Calculated properties

Within HSE06 hybrid DFT, Zn<sub>2</sub>SSe (I-42d) is found to have a cell volume per atom of 21.5 Å3/atom. Within SevenNet-l3i5 (machine-learned potential), Mg<sub>3</sub>Zn<sub>3</sub>SiO<sub>8</sub> (C2/m) is found to have a cell volume per atom of 10.3 Å3/atom. Sc2RuNi (P4/mmm) was studied in HSE06 hybrid DFT, where its cell volume per atom equals 16.0 Å3/atom. Within HISS, Au3SnBi2 (Fmmm) is found to have a cell volume per atom of 24.7 Å3/atom. Within r2SCAN meta-GGA, MAX-phase Nb<sub>2</sub>GaC (+2.4% biaxial strain in the (11-20) plane) is found to have a cell volume per atom of 14.9 Å3/atom. Within SCAN, BeHf (Cmcm) is found to have a cell volume per atom of 15.2 Å3/atom. Sc<sub>4</sub>HfCu (P4/mmm) was studied in r2SCAN meta-GGA, where its cell volume per atom equals 22.0 Å3/atom. Within mBEEF, Nb2Fe3Sn2 (R3m) is found to have a cell volume per atom of 15.2 Å3/atom.